Simulation summary

[v2-sregTM] TiCr2 (Fd-3m), Si substituting for Ti, 1 in 8: DOS within ~0.4 eV of E_F = 0.685 states/eV per atom
[DFT (r2SCAN)] monoclinic IrSi (iridium monosilicide) (No. 14), (010) facet, 11.4 Å film: DOS within ~0.2 eV of E_F = 0.276 states/eV per atom